DFT results

r2SCAN shifted to the HSE06 gap gives orthorhombic In2Pb2Si2O9 [Pna21] a real part of the refractive index for E ∥ a at 589 nm of 1.98, a real part of the refractive index for E ∥ b at 589 nm of 1.97 and a RI at 589 nm (along c) of 1.95.

r²SCAN predicts that orthorhombic AlZnTa [Amm2] has an elastic stiffness C44 of 122 GPa, an elastic stiffness C55 of 117 GPa and an elastic stiffness C66 of 119 GPa.

r²SCAN predicts that monoclinic KScSe2O8 [C2/m] has an effective mass of electrons of 1.40 mₑ.

r²SCAN predicts that trigonal Ga2InPd2Sr [P-3m1] has a R(450 nm) of 46 %, a R(550 nm) of 57 %, a R(633 nm) of 65 % and a R(650 nm) of 67 %.

r²SCAN predicts that rhombohedral InNi8Ca3 [R3m] has a cell volume per atom of 14.6 Å³ per atom.

r²SCAN gives rhombohedral SnGa2Au4 [R-3m] an Au 5d PDOS at E_F (states/eV/Au atom) of 0.10, a Ga 4s PDOS at E_F (states/eV/Ga atom) of 0.12, a Ga 4p PDOS at E_F (states/eV/Ga atom) of 0.39, a Sn 5s PDOS at E_F (states/eV/Sn atom) of 0.10 and a Sn 5p PDOS at E_F (states/eV/Sn atom) of 0.62.

r2SCAN+rVV10 shifted to the HSE06 gap gives orthorhombic PbCsCl5 [Immm] a real part of the refractive index for E ∥ a at 589 nm of 2.03, a real part of the refractive index for E ∥ b at 589 nm of 2.09 and a RI at 589 nm (along c) of 2.08.

r2SCAN+rVV10 predicts that orthorhombic TlCs2Br5 [Pnma] has an enthalpy of formation of -1.38 eV atom⁻¹.

r²SCAN gives tetragonal Ga3Zn4PdY2 [P-4m2] a plasma energy of 5.03 eV, a Fermi-surface rms average of v_F of 6.53 ×10⁵ m/s, a product of electrical resistivity ρ and carrier mean free path λ of 13.6 ×10⁻¹⁶ Ω m², a plasma frequency along the direction where it is lowest of 4.77 eV, a maximum plasma energy ħω_p of 5.15 eV and a best-axis ρλ of 12.8 ×10⁻¹⁶ Ω m².

r²SCAN gives monoclinic Ga2Ag3Ba [C2/m] an average Bader charge of Ba of 1.24 e, an average Bader charge of Ag of -0.32 e and an average Bader charge of Ga of -0.14 e.

r²SCAN gives orthorhombic PtW3Ta4 [Pmmm] a Ta 5d PDOS at E_F (states/eV/Ta atom) of 0.45, a W 5d PDOS at E_F (states/eV/W atom) of 0.53 and a Pt 5d PDOS at E_F (states/eV/Pt atom) of 0.39.

r2SCAN+rVV10 shifted to the HSE06 gap gives monoclinic CsGeH [P21/m] a refractive index in the long-wavelength limit of 2.64, a clamped-ion dielectric permittivity ε(∞) of 6.99, a RI at 589 nm of 3.11, a birefringence Δn at long wavelengths of 0.821, a birefringence value (Δn) at λ = 589 nm of 1.638 and an optical absorption edge at 1 μm⁻¹ (direct transitions only) of 1.45 eV.

r²SCAN gives monoclinic AuY6P2Se3 [C2/m] an Y 4d PDOS at E_F (states/eV/Y atom) of 0.73, an Au 5d PDOS at E_F (states/eV/Au atom) of 0.058, a P 3p PDOS at E_F (states/eV/P atom) of 0.082 and a Se 4p PDOS at E_F (states/eV/Se atom) of 0.099.

r²SCAN predicts that monoclinic RuNd2NaO6 [P21/c] has a Ru quadrupolar coupling magnitude of 22.6 MHz and a position of the highest-frequency peak in the ruthenium NQR spectrum of 6.72 MHz.

r²SCAN gives Ca2MnIr3 [R-3m] a magnetization M of 0.00 μ_B/atom.

r²SCAN predicts that Pt2MnSi [Cmcm] has a DOS(E_F) of 0.23 per eV per atom.

r²SCAN predicts that hexagonal ZnCu5 [P-62m] has a cell volume per atom of 11.7 Å³ per atom.

r2SCAN+rVV10 predicts that tetragonal TiRb2I2Cl4 [I4/mmm] has an effective mass of holes in the a–b plane of 2.4 mₑ and a hole effective mass along c of 0.89 mₑ.

r²SCAN gives hexagonal Co3DyB2 [P6/mmm] an unscreened intraband plasma energy of 3.03 eV, an energy of the lowest plasmon mode of 13.83 eV, a −ε_1/ε_2 at 633 nm of 0.03, a fraction of incident sunlight absorbed by an opaque specimen of 44 %, a luminous transmittance T_lum for a 10 nm thin film of 24 % and an absorptive part ε_2 of the interband dielectric function averaged from 800 to 2500 nm of 34.

r²SCAN gives cubic GaPd12La4 [Im-3m] an elastic stiffness C11 of 165 GPa, an elastic stiffness C12 of 99.5 GPa and an elastic stiffness C44 of 21.6 GPa.

r²SCAN gives cubic Mo7Nb9 [Pm-3m] an enthalpy of formation of -0.11 eV atom⁻¹.

r²SCAN predicts that AgBi3S5 [C2/m] has an elastic stiffness C11 of 56.0 GPa, an elastic stiffness C12 of 29.4 GPa, an elastic stiffness C13 of 37.9 GPa, an elastic stiffness C22 of 88.0 GPa, an elastic stiffness C23 of 27.1 GPa and an elastic stiffness C33 of 77.9 GPa.

r2SCAN shifted to the HSE06 gap gives rhombohedral NpPdNa2O6 [R-3] a computed E_onset − E_g of 0.20 eV, an optical absorption edge at 10 μm⁻¹ (direct transitions only) of 3.17 eV, a coefficient of direct absorption for 589 nm light of 0.00 per μm and a limiting efficiency of a 0.5-micrometre-thick solar cell based on the direct absorption spectrum of 6.5 %.

r2SCAN+rVV10 predicts that Sc2S3 [P-3m1] has a conduction-band effective mass parallel to the ab plane of 0.68 mₑ and a c-axis electron effective mass of 0.72 mₑ.

r2SCAN+rVV10 gives tetragonal CoSrP [P4/nmm] an elastic stiffness C11 of 135 GPa, an elastic stiffness C12 of 2.4 GPa, an elastic stiffness C13 of 21.4 GPa, an elastic stiffness C33 of 51.8 GPa, an elastic stiffness C44 of 16.0 GPa and an elastic stiffness C66 of 53.4 GPa.

r²SCAN gives CaAu8Zn2 [C2/m] a shear modulus μ of 24.4 GPa, a Young's modulus of elasticity of 68.2 GPa, a Poisson's coefficient ν of 0.40, a density of 14.9 g/cm³, a bulk modulus of 104 GPa and a universal anisotropy index A^U of 3.7.

r²SCAN gives monoclinic Ag3Sr6Ge5 [Cm] a Sr 4d PDOS at E_F (states/eV/Sr atom) of 0.37, an Ag 4d PDOS at E_F (states/eV/Ag atom) of 0.056, a Ge 4s PDOS at E_F (states/eV/Ge atom) of 0.016 and a Ge 4p PDOS at E_F (states/eV/Ge atom) of 0.43.

r2SCAN+U gives triclinic Pu3Cs4O10 [P-1] a cesium 5p occupation number per atom of 5.9, a band center ε_5p − E_VBM of occupied Cs states of -7.71 eV, a plutonium 6d occupation number per atom of 1.6, a band center ε_6d − E_VBM of occupied Pu states of -4.03 eV, a plutonium 5f occupation number per atom of 4.8 and a band center ε_5f − E_VBM of occupied Pu states of -2.28 eV.

r²SCAN gives monoclinic Sn2AuPdLa [P21/m] a width of the energy range where the principal components of Re ε differ in sign of 0.00 eV and an absorptive part ε_2 of the interband dielectric function averaged from 800 to 2500 nm of 30.

r²SCAN gives hexagonal Ir6LaSi4 [P-6m2] a cell volume per atom of 15.0 Å³ per atom.

r²SCAN gives EuI2·2H2O [C2/c] a magnetization M of 0.78 μ_B/atom.

r²SCAN gives BaRh6Bi4 [P-6m2] a R(450 nm) of 50 %, a R(550 nm) of 54 %, a R(633 nm) of 55 % and a R(650 nm) of 55 %.